Calculated properties

According to r2SCAN+U, orthorhombic CsRbMnF5 (space group Pmmm) has a splitting between the top valence band and the next same-spin band of 1.48 eV.